Calculated properties

We ran DFT (PBE) on SbPbBiO$_6$ (P312, #149) and found that its elastic constant C$_{13}$ is 45.13 GPa, its elastic constant C$_{33}$ is 79.09 GPa, its elastic constant C$_{44}$ is 32.28 GPa, its polycrystalline Poisson's ratio ν (Hill average) is 0.301, its polycrystalline longitudinal sound velocity is 4.179 km/s and its transverse acoustic velocity v$_T$ in polycrystalline form is 2.231 km/s.
When ZrSSe (P3m1, #156) is calculated with PBE+D3(BJ), the elastic constant C$_{13}$ is 9.85 GPa, the elastic constant C$_{33}$ is 49.23 GPa, the elastic constant C$_{44}$ is 13.98 GPa and the polycrystalline Poisson's ratio ν (Hill average) is 0.214.
We ran PBE+D3(BJ) on HfTe$_2$ (P$\bar{3}$m1, #164) and found that its elastic constant C$_{13}$ is 14.03 GPa, its elastic constant C$_{33}$ is 55.65 GPa, its elastic constant C$_{44}$ is 22.70 GPa and its polycrystalline Poisson's ratio ν (Hill average) is 0.188.
When In2Ga2SSe3 (P3m1) is calculated with PBE+D3(BJ), the elastic constant C$_{13}$ is 11.16 GPa, the elastic constant C$_{33}$ is 37.59 GPa, the elastic constant C$_{44}$ is 8.46 GPa and the polycrystalline Poisson's ratio ν (Hill average) is 0.266.
When LiZnPTe4 (I-4) is calculated with DFT (PBEsol), the elastic constant C$_{13}$ is 16.28 GPa, the elastic constant C$_{33}$ is 23.94 GPa, the elastic constant C$_{44}$ is 11.73 GPa, the polycrystalline Poisson's ratio ν (Hill average) is 0.322, the polycrystalline longitudinal sound velocity is 2.506 km/s and the transverse acoustic velocity v$_T$ in polycrystalline form is 1.285 km/s.
We ran DFT-LDA on B$_2$NP (P$\bar{6}$m2, #187) and found that its elastic constant C$_{13}$ is 4.19 GPa, its elastic constant C$_{33}$ is 34.26 GPa and its elastic constant C$_{44}$ is 12.16 GPa.
We ran PBE+D3(BJ) on ReSTe (R3m, #160) and found that its elastic constant C$_{13}$ is 34.06 GPa, its elastic constant C$_{33}$ is 65.39 GPa, its elastic constant C$_{44}$ is 8.15 GPa and its polycrystalline Poisson's ratio ν (Hill average) is 0.311.
We ran PBEsol+D3 on ZnSiN2 (R3m) and found that its elastic constant C$_{13}$ is 98.31 GPa, its elastic constant C$_{33}$ is 373.8 GPa and its elastic constant C$_{44}$ is 64.07 GPa.
We ran DFT (PBEsol) on Mg$_3$CdZn$_2$Te$_6$ (P3m1, #156) and found that its elastic constant C$_{13}$ is 27.38 GPa, its elastic constant C$_{33}$ is 71.98 GPa, its elastic constant C$_{44}$ is 11.84 GPa, its polycrystalline Poisson's ratio ν (Hill average) is 0.343, its polycrystalline longitudinal sound velocity is 3.559 km/s and its transverse acoustic velocity v$_T$ in polycrystalline form is 1.740 km/s.
We ran r2SCAN meta-GGA on bct Sn (I4/mmm, #139) and found that its elastic constant C$_{13}$ is 48.44 GPa, its elastic constant C$_{33}$ is 79.52 GPa, its elastic constant C$_{44}$ is 6.59 GPa, its polycrystalline Poisson's ratio ν (Hill average) is 0.400, its polycrystalline longitudinal sound velocity is 3.009 km/s and its transverse acoustic velocity v$_T$ in polycrystalline form is 1.228 km/s. Experimentally, Sn (I41/amd) has a Poisson's ratio of 0.33 (293 K, annealed) and a transverse speed of sound of 1.67 km/s (293 K, isotropic solid). Experimentally, Sn (phase not stated) has a longitudinal speed of sound of 3.32 km/s (plate (bulk) velocity).
We ran DFT (PBE) on InGaAlP$_3$ (P3m1, #156) and found that its elastic constant C$_{13}$ is 36.13 GPa, its elastic constant C$_{33}$ is 146.2 GPa, its elastic constant C$_{44}$ is 36.13 GPa, its polycrystalline Poisson's ratio ν (Hill average) is 0.258, its H$_V$ (empirical estimate) is 6.221 GPa and its polycrystalline longitudinal sound velocity is 5.828 km/s.
When Pb$_3$SnTi$_2$O$_9$ (P4mm, #99) is calculated with DFT (PBE), the elastic constant C$_{13}$ is 50.42 GPa, the elastic constant C$_{33}$ is 50.58 GPa, the elastic constant C$_{44}$ is 20.92 GPa, the polycrystalline Poisson's ratio ν (Hill average) is 0.297, the polycrystalline longitudinal sound velocity is 3.858 km/s and the transverse acoustic velocity v$_T$ in polycrystalline form is 2.074 km/s.